DFT results

| Formula | Space group | Case | Theory | Result |
|---|---|---|---|---|
| orthorhombic RhPt3 | Pmmm, #47 | - | HSEsol | DOS within ~0.2 eV of E_F 1.310 states/eV per atom; average v_F 3.852 10⁵ m/s |
| orthorhombic MnPt2 | Immm, #71 | on the lattice of VPt2 | HSE06 hybrid DFT | DOS within ~0.2 eV of E_F 0.419 states/eV per atom; DOS spin polarization near E_F -2.62 %; largest atomic spin magnetic moment 4.273 μ_B |
| monoclinic YScC | P2/m, #10 | - | AM05 | DOS within ~0.2 eV of E_F 0.905 states/eV per atom |
| HfZrAuZn | P4mm | - | SCAN+rVV10 | DOS within ~0.2 eV of E_F 0.812 states/eV per atom; average v_F 2.681 10⁵ m/s |